Simulation summary

[HSE06 on r2SCAN+rVV10 geometries] polar orthorhombic (Pca21) ZrO2 with Sc on 12.5% of the cation sites and Mo on 6.25% of the cation sites, stress-free, one quasi-random Zr26Sc4Mo2O64 cell, uniform polarization reversal with the polar and spacer layers swapping roles (remark: the band's highest image may be no saddle; another path to the same state is lower): calculated bandgap energy (at the transition state) = 3.59 eV
[GGA-PBEsol] tetragonal (P42/nmc) Hf0.5Zr0.5O2 with Ba on 6.25% of the cation sites and compensating vacancies on 3.12% of the O sites, clamped to the polar phase's (111) plane at +2% biaxial strain, in its own lowest orientation, one quasi-random Hf15Zr15Ba2O62 cell (remark: not checked against measurements; the tetragonal cell is distorted, and is tetragonal only on average): calculated bandgap energy (counting any defect levels) = 3.68 eV
[HSE06 on r2SCAN+rVV10 geometries] neodymium-doped ZrO2 in the polar Pca2_1 phase, Nd on 6.25% of cation sites with compensating V_O on 1.56% of O sites, (001) film at -2% biaxial strain, one quasi-random Zr30Nd2O63 cell, uniform polarization reversal through the tetragonal structure (remark: 4f levels left out): calculated bandgap energy (at the transition state) = 4.96 eV
[GGA-PBEsol] Zn/Si co-doped zinc-blende Al0.67Sc0.33N (4.17% Zn and 4.17% Si, as fractions of cation sites), stress-free, one quasi-random Al28Sc16Si2Zn2N48 cell (remark: the same calculation in HSE06 missed its lab check): calculated bandgap energy (counting any defect levels) = 2.18 eV
[HSE06 on r2SCAN+rVV10 geometries] antipolar orthorhombic (Pbca) HfO2 co-doped with 6.25 cat.% Sr and 12.5 cat.% Nb, stress-free, one quasi-random Hf26Nb4Sr2O64 cell (remark: not checked against measurements): calculated bandgap energy (counting any defect levels) = 3.87 eV
[GGA-PBEsol] Zn/Ti co-doped zinc-blende Al0.75Sc0.25N (8.33% Zn and 8.33% Ti, as fractions of cation sites), stress-free, one quasi-random Al28Sc12Ti4Zn4N48 cell (remark: the same calculation in HSE06 missed its lab check): calculated bandgap energy (counting any defect levels) = 1.82 eV
[HSE06 on r2SCAN+rVV10 geometries] BeO (wurtzite), Zn content 33.3% of cation sites, stress-free, one quasi-random Be32Zn16O48 cell (remark: this method missed its lab check): calculated bandgap energy (counting any defect levels) = 5.28 eV
[r²SCAN] antipolar orthorhombic (Pbca) ZrO2 co-doped with 6.25 cat.% Si and 6.25 cat.% Ce, stress-free, one quasi-random Zr28Si2Ce2O64 cell (remark: not checked against measurements): calculated bandgap energy (counting any defect levels) = 2.16 eV
[r2SCAN+rVV10] antiparallel bilayer of Bi2Te3 in AbCaB CbAcB stacking, sites lettered from the bottom, anions in capitals (remark: not checked against measurements): calculated bandgap energy = 0.96 eV
[GGA-PBEsol] In-substituted rutile TiO2 with interstitial hydrogen (8-f.u. supercell, 2 In_Ti, 2 H_i), lowest arrangement found, stress-free, space group Pm (remark: not checked against measurements): calculated bandgap energy = 2.29 eV
[HSE06 on r2SCAN+rVV10 geometries] cubic rocksalt (B1) GaN with calcium and niobium substituting 8.33% and 4.17% of the cations, respectively, stress-free, one quasi-random Ga42Ca4Nb2N48 cell (remark: this method missed its lab check): calculated bandgap energy (counting any defect levels) = 2.32 eV
[HSE06 on r2SCAN+rVV10 geometries] antipolar orthorhombic (Pbca) ZrO2 co-doped with 12.5 cat.% La and 6.25 cat.% Mo, stress-free, one quasi-random Zr26La4Mo2O64 cell (remark: not checked against measurements): calculated bandgap energy (counting any defect levels) = 3.09 eV